At the HSE06-D3//r2SCAN+rVV10 level, C2H4 adsorbed on chlorinated monoclinic HfO2(-111), with 2.3 terminal Cl and 6.9 bridging Cl per nm² (coverage 0.76 per nm², intact) (remark: not checked against measurements) shows an adsorption energy (negative if bound) of -0.31 eV.